Calculated properties

## L21 MnCo₂Ge
LDA+SOC results
density of states N(E) averaged over approximately EF ± 0.4 eV: 0.544 states/eV per atom
maximum site-projected spin moment: 2.940 μB
largest absolute orbital contribution to an atom's magnetic moment: 0.031 μB
measured: ordered moment = 3.61 μB (for Mn, spin moment, neutron scattering)

## Mn6Co5Pt (Immm), (001) surface, 18.2 Å film
DFT-PBEsol results
work function: 4.7 eV